Calculated properties

CH2C(C)CH* → CH2CC* + CH* on Si-terminated tetragonal MoSi2(112) by optB88-vdW//rev-vdW-DF2 (remark: not checked against measurements; the surface itself rearranges) => ΔE of reaction with adsorbates at infinite separation 0.54 eV
junction of (0001)-oriented hcp titanium with (110)-oriented bcc molybdenum, the lowest in energy of 3 small samples, listed from the bottom up, matched at 14:15 surface cells, strained by up to 0.7%, close-packed rows parallel, with about 25% of the atoms exchanged at random between the two interfacial planes by r²SCAN + Landauer transport (remark: this method missed its lab check on sharp joins of pure metals; the mixing is imposed, and needn't be stable; may not be converged) => specific resistance 2.28 fΩ m², mean probability of electron backscattering into the lower Ti for incidence from that side 57.8 %, 1 − T̄ for electrons incident from the upper Mo (T̄ = mean transmission probability) 74.7 %, specific Landauer conductance (per unit area) 0.2911 ×10¹⁵ S/m²